MnTaO3F (space group Pc) was studied in r²SCAN+U, where its band-edge d-orbital character (lesser of donor at the valence edge and acceptor at the conduction edge) equals 54 %.

Within DFT-PBEsol, KIr4O8 (potassium iridium oxide) (space group F-43m) is found to have a calculated energy gap of 0.00 eV.

intermetallic Tm4Ag9In3 (space group Pm-3m) was studied in DFT-PBE, where its ΔH_f equals -0.32 eV per atom.

Within DFT-PBE, CrB-type niobium monoboride (no spin) is found to have a crystal density of 7.51 g/cc, a cohesive energy of 7.42 eV per atom and a D(E_F) of 0.25 per eV per atom. In experiments on NbB (δ, orthorhombic, Cmcm), the density is 7.57 g/cm³ (theoretical density from lattice).

Within PBEsol+DMFT at 600 K with a fixed double counting, K2VAs2 (potassium vanadium arsenide) (space group Ibam) (double counting: fixed, kelvin: 600) is found to have a magnetic-ion PDOS normalized to the total DOS at the poorer DMFT gap edge (0 when the gap is absent or determined by a wide band) of 0.0 %.

MnInO3 (indium manganite) (space group Cc) was studied in r²SCAN+U, where its cell volume per atom equals 11.4 Å^3/atom.

Within DFT-r2SCAN, UPt2Sn2 (space group P4/nmm) is found to have a crystal density of 12.91 g/cc, an energy above the lowest-energy combination of other phases of 62 meV atom⁻¹, a cohesive energy of 5.31 eV per atom and a D(E_F) of 0.44 per eV per atom.

intermetallic WReAl2 (space group P4mm) was studied in DFT-r2SCAN, where its crystal density equals 12.01 g/cc, its energy above the lowest-energy combination of other phases equals -15 meV atom⁻¹, its cohesive energy equals 5.97 eV per atom and its D(E_F) equals 0.21 per eV per atom.

MnCrF4 (manganese chromium fluoride) (space group P-1) was studied in r²SCAN+U, where its ΔH_f equals -2.81 eV per atom.

KAlICl3 (space group Pna21) was studied in DFT-r2SCAN, where its cell volume per atom equals 32.3 Å^3/atom.

Within DFT-HSE06, ScSiSe3 (space group P-31m) is found to have a calculated energy gap of 1.93 eV.

Within DFT-r2SCAN, CsAlTiO4 (cesium aluminum titanium oxide) (space group F-43m) is found to have a ΔH_f of -3.04 eV per atom.

Ba2NiIrO6 (space group Fm-3m) (double counting: following, kelvin: 600) was studied in PBEsol+DMFT at 600 K, paramagnetic, where its largest screened local moment along one axis from paramagnetic DMFT equals 1.8 μB and its largest DMFT instantaneous on-site magnetic moment (z component) equals 1.88 μB.

TlCoCl3 (thallium cobalt trichloride) (space group P63/mmc) (u: 7.5, double counting: following, kelvin: 600) was studied in PBEsol+DMFT at 600 K with U = 7.5 eV, where its magnetic-ion PDOS normalized to the total DOS at the poorer DMFT gap edge (0 when the gap is absent or determined by a wide band) equals 90 %.

Within DFT-PBE, intermetallic YMg2Al (space group Cmcm) is found to have a crystal density of 2.92 g/cc, a cohesive energy of 2.84 eV per atom and a D(E_F) of 0.45 per eV per atom.

CaEu2H5Br (space group R3m) was studied in DFT-r2SCAN, where its ΔH_f equals -0.93 eV per atom.

Within DFT-r2SCAN, Au4Al (space group P4/mcc) (no spin) is found to have a ΔH_f of -0.14 eV per atom.

Within r²SCAN+rVV10, intermetallic LiIrPtZn (space group I4/mmm) is found to have a cell volume per atom of 13.4 Å^3/atom.

NaFe2VS4 (sodium iron vanadium sulfide) (space group Cm) (element: Fe) was studied in r²SCAN+U+V, where its average linear-response Hubbard U (r2SCAN) equals 5.61 eV and its r2SCAN linear-response inter-site V averaged over the ligands equals 0.37 eV.

Sc2TiVC4 (space group Pmmn) (no spin) was studied in DFT-r2SCAN, where its cell volume per atom equals 10.9 Å^3/atom.

Within r²SCAN+U+rVV10, Mn2CrBr6 (manganese chromium bromide) (space group Pnnm) is found to have a crystal density of 4.50 g/cc and an energy above the lowest-energy combination of other phases of 46 meV atom⁻¹.

CaFeO2 (space group P-421m) was studied in DFT-r2SCAN, where its magnetization M equals 0.00 Bohr magnetons per atom.

U4NiSi3 (uranium nickel silicide) (space group I4/mcm) was studied in DFT-r2SCAN, where its cell volume per atom equals 18.4 Å^3/atom.

Within r²SCAN+rVV10, BaPb2Cl6 (barium lead chloride) (space group P-62m) is found to have a ΔH_f of -1.95 eV per atom.